First-principles data

Fe6 Ga1 in #166 was studied in r²SCAN, where its average net Bader charge per Fe atom equals 0.01 e and its average net Bader charge per Ga atom equals -0.08 e.
Within r²SCAN+rVV10, Bi1 Cl6 Tl1 Zn1 in #163 is found to have an average net Bader charge per Tl atom of 0.79 e, an average net Bader charge per Bi atom of 1.76 e, an average net Bader charge per Zn atom of 1.24 e and an average net Bader charge per Cl atom of -0.63 e.
C9H12N6O5 in #2 was studied in r²SCAN+rVV10, where its average net Bader charge per C atom equals 1.01 e, its average net Bader charge per H atom equals 0.28 e, its average net Bader charge per O atom equals -1.11 e and its average net Bader charge per N atom equals -1.15 e.
Ca1 La2 Ru1 in #160 was studied in r²SCAN, where its average net Bader charge per Ca atom equals 0.13 e, its average net Bader charge per La atom equals 0.82 e and its average net Bader charge per Ru atom equals -1.77 e.
Within r²SCAN+rVV10, C11H10BrNO2 in #4 is found to have an average net Bader charge per C atom of 0.29 e, an average net Bader charge per H atom of 0.07 e, an average net Bader charge per O atom of -1.21 e, an average net Bader charge per N atom of -1.28 e and an average net Bader charge per Br atom of -0.19 e.
Within r²SCAN, Li6AsS5I in Cc is found to have an average net Bader charge per Li atom of 0.89 e, an average net Bader charge per As atom of 1.23 e, an average net Bader charge per S atom of -1.14 e and an average net Bader charge per I atom of -0.89 e.
Within r²SCAN, Ba4 Cu1 Ga4 in #137 is found to have an average net Bader charge per Ba atom of 0.99 e, an average net Bader charge per Cu atom of -0.64 e and an average net Bader charge per Ga atom of -0.83 e.
Within r²SCAN, Cu2 Hf3 Rh1 in #65 is found to have an average net Bader charge per Hf atom of 1.42 e, an average net Bader charge per Rh atom of -1.88 e and an average net Bader charge per Cu atom of -1.19 e.
Within r²SCAN, Mg3 Ni4 Sc1 in #123 is found to have an average net Bader charge per Sc atom of 1.46 e, an average net Bader charge per Mg atom of 1.56 e and an average net Bader charge per Ni atom of -1.53 e.
Within r²SCAN, Eu6 O12 Os1 in #148 is found to have an average net Bader charge per Eu atom of 2.05 e, an average net Bader charge per Os atom of 2.59 e and an average net Bader charge per O atom of -1.24 e.
Y2Rh3PtIn2 in P3m1 was studied in r²SCAN, where its average net Bader charge per Y atom equals 1.74 e, its average net Bader charge per Rh atom equals -0.99 e, its average net Bader charge per Pt atom equals -1.34 e and its average net Bader charge per In atom equals 0.41 e.
F4 V1 in #53 was studied in r²SCAN+U+rVV10, where its average net Bader charge per V atom equals 2.44 e and its average net Bader charge per F atom equals -0.61 e.
Within r²SCAN+rVV10, Sr3CaLa2Te6 in C2/m is found to have an average net Bader charge per Sr atom of 1.43 e, an average net Bader charge per Ca atom of 1.47 e, an average net Bader charge per La atom of 1.58 e and an average net Bader charge per Te atom of -1.49 e.
Cs2Cu3SnF12 in P21/c was studied in r²SCAN+U, where its average net Bader charge per Cs atom equals 0.95 e, its average net Bader charge per Cu atom equals 1.45 e, its average net Bader charge per Sn atom equals 2.82 e and its average net Bader charge per F atom equals -0.76 e.
TiTaPd2 in P4/mmm was studied in r²SCAN, where its average net Bader charge per Ti atom equals 1.25 e, its average net Bader charge per Ta atom equals 0.93 e and its average net Bader charge per Pd atom equals -1.09 e.
Within r²SCAN, B6 Co12 Y1 in #166 is found to have an average net Bader charge per Y atom of 1.86 e, an average net Bader charge per Co atom of 0.04 e and an average net Bader charge per B atom of -0.38 e.
C7H8N2S in #14 was studied in r²SCAN+rVV10, where its average net Bader charge per C atom equals 0.16 e, its average net Bader charge per H atom equals 0.21 e, its average net Bader charge per N atom equals -1.32 e and its average net Bader charge per S atom equals -0.16 e.
Within r²SCAN, Cu3 Mn1 Pd3 in #176 is found to have an average net Bader charge per Mn atom of 0.84 e, an average net Bader charge per Pd atom of -0.31 e and an average net Bader charge per Cu atom of 0.03 e.
Ca1 Cu2 In3 in #191 was studied in r²SCAN, where its average net Bader charge per Ca atom equals 1.41 e, its average net Bader charge per Cu atom equals -0.39 e and its average net Bader charge per In atom equals -0.21 e.
Cs2NaPO4 in P21/m was studied in r²SCAN, where its average net Bader charge per Cs atom equals 0.86 e, its average net Bader charge per Na atom equals 0.89 e, its average net Bader charge per P atom equals 3.83 e and its average net Bader charge per O atom equals -1.61 e.
Within r²SCAN, O4 P1 Tb1 in #14 is found to have an average net Bader charge per Tb atom of 2.33 e, an average net Bader charge per P atom of 3.88 e and an average net Bader charge per O atom of -1.55 e.
Ni2 Pt1 Ta2 in #127 was studied in r²SCAN, where its average net Bader charge per Ta atom equals 1.51 e, its average net Bader charge per Ni atom equals -0.89 e and its average net Bader charge per Pt atom equals -1.24 e.
Bi1 C2 S1 Zr4 in #187 was studied in r²SCAN, where its average net Bader charge per Zr atom equals 1.70 e, its average net Bader charge per C atom equals -2.23 e, its average net Bader charge per Bi atom equals -0.95 e and its average net Bader charge per S atom equals -1.42 e.
In1 Ir4 Mg1 Sc2 in #123 was studied in r²SCAN, where its average net Bader charge per Sc atom equals 1.64 e, its average net Bader charge per Mg atom equals 1.62 e, its average net Bader charge per Ir atom equals -1.41 e and its average net Bader charge per In atom equals 0.74 e.